Calculated properties

[HSE06-D3(BJ)//r2SCAN+rVV10] ZnF₂ (110) surface, reaction ZnBr* + F* + SiBr4(g) → ZnBr2* + SiFBr3(g) at a top Zn atom (originally bonded to 5 F), 1.65 nm² surface cell (remark: not checked against measurements): reaction energy of the ligand uptake step = -0.89 eV
[r2SCAN+rVV10] HfF₄ (100) surface, reaction Hf* + NH3(g) → Hf(NH3)* at a top Hf atom (originally bonded to 6 F), 1.52 nm² surface cell (remark: not checked against measurements): reaction energy of the ligand uptake step = -1.73 eV
[r2SCAN+rVV10] β-ZrF4(100), reaction Zr(CF3COO)3* + F* + CF3COOH(g) → Zr(CF3COO)4* + HF(g) at a top Zr atom (originally bonded to 6 F), 1.54 nm² cell (remark: not checked against measurements; a state may be metastable): reaction energy of the ligand uptake step = 0.38 eV
[r2SCAN+rVV10] adsorbate-free In₂O₃(111) (bixbyite), reaction InCl3(py)* + pyridine(g) → InCl3(py)2* (py = pyridine) at a top In atom (originally bonded to 5 O), 1.78 nm² surface cell (remark: not checked against measurements; a state may be metastable): reaction energy of the ligand uptake step = -1.20 eV
[ωB97M-V//r2SCAN+rVV10] F-terminated m-HfO₂(-111) (18.3 F nm⁻²), reaction Hf* + F* + HNMe2(g) → Hf(NMe2)* + HF(g) at a top Hf atom (originally bonded to already come out onto the surface, 6.3 Å from its site, and has 6 F), on a reconstructed surface, cell area 1.31 nm² (remark: not checked against measurements; the surface has many rebuilt forms, and lower ones may exist; the surface is metastable, as it has a lower form): reaction energy of the ligand uptake step = 0.94 eV
[ωB97M-V//r2SCAN+rVV10] bare (0001) face of alpha-phase Al₂O₃, reaction Al(CH3COO)2* + CH3COOH(g) → Al(CH3COO)3* + H* (on O) at a top Al atom (originally bonded to 3 O), 1.37 nm² surface cell (remark: not checked against measurements; a state may be metastable): reaction energy of the ligand uptake step = -2.46 eV
[RPBE//r2SCAN+rVV10] bare β-Ga2O3(010), reaction GaCl3(PMe3)* + PMe3(g) → GaCl3(PMe3)2* at a top Ga atom (originally bonded to 3 O), 1.37 nm² cell (remark: not checked against measurements; a state may be metastable; the surface is metastable, as it has a lower form): reaction energy of the ligand uptake step = 0.86 eV
[rev-vdW-DF2//r2SCAN+rVV10] β-ZrF₄(100) with one extra ZrF₄ unit, reaction Zr(hfac)* + F* + Hhfac(g) → Zr(hfac)2* + HF(g) at the added Zr atom (originally bonded to 6 F), 1.54 nm² surface cell (remark: not checked against measurements): reaction energy of the ligand uptake step = -0.21 eV
[RPBE//r2SCAN+rVV10] fluorinated (111)-oriented slab of bixbyite Y₂O₃ with 3.1 × 10¹⁴ fluorine atoms per cm², reaction Y(acac)* + F* + Hacac(g) → Y(acac)2* + HF(g) at a top Y atom (originally bonded to 3 O and 3 F), 1.94 nm² surface cell (remark: not checked against measurements; a state may be metastable): reaction energy of the ligand uptake step = 1.47 eV
[HSE06-D3(BJ)//r2SCAN+rVV10] amorphous-phase GaF₃, reaction Ga(CH3)* + F* + CH4(g) → Ga(CH3)2* + HF(g) at a top Ga atom (originally bonded to 5 F), 1.39 nm² surface cell (remark: not checked against measurements; a state may be metastable; one site of one small amorphous model): reaction energy of the ligand uptake step = 1.76 eV
[r2SCAN+rVV10] fivefold-coordinated site on the α-AlF₃ (01-12) surface, reaction AlI2* + F* + SiI4(g) → AlI3* + SiFI3(g) at a top Al atom (originally bonded to 5 F), 1.92 nm² surface cell (remark: not checked against measurements; a state may be metastable): reaction energy of the ligand uptake step = 1.19 eV
[rev-vdW-DF2//r2SCAN+rVV10] CoCl₂ (10-14) surface, reaction CoBr* + Cl* + HBr(g) → CoBr2* + HCl(g) at a top Co atom (originally bonded to 5 Cl), 1.49 nm² surface cell (remark: not checked against measurements): reaction energy of the ligand uptake step = -0.15 eV